First-principles data

Task: estimate the r2SCAN meta-GGA result for Ho-doped polar orthorhombic HfO2 (Pca2₁) with Ho on 12.5% of cation sites and charge-compensating vacancies on 3.12% of O sites (fully relaxed, one Hf28Ho4O62 special quasirandom structure (SQS), single-domain, x_1 along the long axis and x_3 along P, with P referenced to fluorite) (remark: not checked against measurements).
Answer: e33 -0.68 C/m2, e31 -0.61 C/m2, e32 -1.05 C/m2, e15 0.09 C/m2 and e24 0.63 C/m2

Q: What does RPBE//rev-vdW-DF2 give for Ru(cymene)(chd) adsorbed on Ru(0001) precovered with 7.5 O per nm² (1.59 nm² cell, chd: 1,3-cyclohexadiene, cymene: p-cymene) (remark: the same calculation in rev-vdW-DF2 missed its lab check on clean surfaces; includes a transfer of charge that depends on the cell, and is probably overstated)?
A: The chemisorption or physisorption energy (negative if bound) is 0.06 eV.

Q: What does optB86b-vdW on r²SCAN geometries give for In incorporated on the C sublattice (InC) in AlTa2C (No. 194) (remark: not checked against measurements)?
A: The solution energy of In relative to bulk In and diamond is 9.27 eV.

Q: What does HSE06 (partly with r²SCAN force constants) + T-matrix and Boltzmann transport give for substitutional Ir (IrGe) in diamond-cubic Ge (No. 227) (-1 charge state, 1 × 10²⁰ defects per cm³, at 300 K within the relaxation time approximation, excluding scattering by free carriers) (remark: the same calculation in r2SCAN missed its lab check on dopants that give free carriers; rough, as its electronic state depends on the k-points; rough, as an atom is too loosely held to be harmonic; the force constants are rough)?
A: The frequency below which phonons carry 50% of the heat is 2.8 THz and the Λph at 50% cumulative κph is 47 nm.

Q: What does HSE06 hybrid DFT give for the complex formed by Nb incorporated on the Zr sublattice and Y incorporated on the Zr sublattice (NbZr–YZr) in monoclinic ZrO2 (No. 14) (charge -1, spin 1/2, about C1 symmetry, nucleus: Zr with 7 O at 2.05 to 2.28 Å, 3.42 Å from the atom with the most spin) (remark: hardly checked against measurements for such a metal; the isotropic part is numerically unsure by about 3 MHz; the isotropic part lacks core polarization)?
A: The ⁹¹Zr principal hyperfine coupling constant of smallest magnitude is -9.92 MHz, the intermediate-magnitude principal value of the ⁹¹Zr hyperfine tensor is -10.9 MHz and the largest-magnitude principal value of the ⁹¹Zr hyperfine tensor is -12.0 MHz.

Q: What does ωB97M-V//ωB97X-D3(BJ) give for the reaction of SiH2(CH3)2 with H2 to form SiH3CH3 and CH4 in the gas phase (remark: this method missed its lab check on activation energies)?
A: The enthalpy barrier at 298 K with respect to the free reactants on the singlet potential energy surface is 299.5 kJ mol⁻¹.

Q: What does optB88-vdW//rev-vdW-DF2 give for the elementary step *CH3C(CH2)NC(CH2)NCH(CH2)CH2 → *CH2CH(CH2)NC(CH2)NC(CH2)CH2 + *H on the Ni/Si-terminated (010) facet of NiSi in the cell setting with b < a < c (remark: the same calculation in rev-vdW-DF2 missed its lab check)?
A: The transition-state energy relative to the adsorbed reactant is 0.75 eV.

Task: estimate the rev-vdW-DF2 result for the reaction Ni(EtCp)2(g) + 14 HCOOH(g) → Ni(s) + 28 CO(g) + 23 H2(g) (remark: this method missed its lab check, putting depositions too far uphill).
Answer: ΔE_elec of reaction 34.38 eV, reaction free energy at 200 °C with each gas at 1 bar 4.67 eV, reaction free energy at 300 °C with each gas at 1 bar -0.27 eV and reaction free energy at 400 °C with each gas at 1 bar -5.24 eV